DFT results

ZnMgGe2O6 (space group R3, rhombohedral) (+1.5% biaxial strain in the (0001) plane) was studied in PBEsol, where its lattice constant a equals 5.044 Å, its lattice constant c equals 13.70 Å, its density equals 5.463 g/cm³, its mean distance to the nearest neighbour equals 1.918 Å, its shortest distance from Zn to its first shell of neighbours equals 2.002 Å and its longest distance from Zn to its first shell of neighbours equals 2.002 Å.

Within r2SCAN, titanium dioxide (TiO2) (space group P4_2/nmc, tetragonal) (on the lattice of HfO2) is found to have a lowest optical phonon at the zone centre (negative if imaginary) of -139.5 cm⁻¹, a mean electronic relative permittivity of 7.732, a long-wavelength refractive index (mean over directions) of 2.781 and a birefringence (extraordinary less ordinary index) of -0.567. Experiment gives unstrained TiO2 (phase not stated) a refractive index of 2.71 (average index). Experiment gives unstrained TiO2 (rutile, P42/mnm) an electronic permittivity of 7.3 (square of refractive index) and a size of the birefringence of 0.287 (visible).

Within r²SCAN+D3(BJ)-ATM, Bi4O3S3 (space group C2) is found to have a formation energy of -0.80 eV per atom.

In6AgNi3 (space group P3m1, trigonal) (-3.6% biaxial strain in the (11-20) plane) was studied in PBEsol, where its volume equals 17.6 Å³ per atom.

Within PBEsol, CdKSb (space group P4/nmm, tetragonal) (+3% biaxial strain in the (001) plane) is found to have a lowest optical phonon at the zone centre (negative if imaginary) of 40.73 cm⁻¹.

YLa5O9 (space group R3, rhombohedral) (+3.6% biaxial strain in the (0001) plane, other dimensions held) was studied in PBEsol, where its mean electron effective mass equals 1.14 electron masses.

Cr4NiMgO8 (space group F-43m, cubic) was studied in rSCAN (remark: doubtful), where its density of states within about 0.4 eV of the Fermi level equals 0.466 states/eV per atom and its spin polarisation near the Fermi level equals -13.80 %.

NbHf5N6 (space group C2/m, monoclinic) was studied in r2SCAN, where its volume equals 11.4 Å³ per atom.

AlInPAs (space group P3m1, trigonal) (-2.4% biaxial strain in the (0001) plane) was studied in PBE, where its lattice constant a equals 4.010 Å, its lattice constant c equals 6.889 Å, its density equals 4.288 g/cm³, its mean distance to the nearest neighbour equals 2.473 Å, its shortest distance from P to its first shell of neighbours equals 2.426 Å and its longest distance from P to its first shell of neighbours equals 2.575 Å.

WNa3N3 (space group Cc, monoclinic) (+1.5% biaxial strain in the (010) plane) was studied in r2SCAN, where its theoretical band gap equals 2.00 eV.

Ti2N2IBr (space group Pmm2, orthorhombic) was studied in SevenNet-0+D3(BJ) (machine-learned potential), where its formation energy equals -1.48 eV per atom.

ZrHfSr2O6 (space group Pmna, orthorhombic) was studied in PBE, where its volume equals 14.0 Å³ per atom.